Calculated properties

We ran PBEsol on a manganese-for-magnesium substitution in B1 Ga2 Mg3 Ru3 (space group P31m) (on 1 of 9 sublattice sites) and found that its density of states N(E) averaged over approximately EF ± 0.4 eV is 0.558 states/eV per atom, its spin polarization around the Fermi energy is 4.08 %, its total spin magnetic moment of the cell is 3.037 μB and its largest on-site spin moment is 2.812 μB.

When a Pb3 Se5 Sn2(001) slab (space group Immm) (10.7 Å thick layer) is calculated with GAM, the E_vac − E_VBM is 4.57 eV.

When Ag substituting for Mg in SrMgCu2Si2 (space group P-3m1) (1 in 4) is calculated with HSE06, the substitutional energy is 0.92 eV.

When Bi substituting for S (site 1 of 3) in BeLa3AlS7 (space group P63) (1 in 28) is calculated with optB86b-vdW, the calculated max. energy gap near EF is 1.205 eV and the calculated HOMO-LUMO energy gap ΔEHL is 0.000 eV.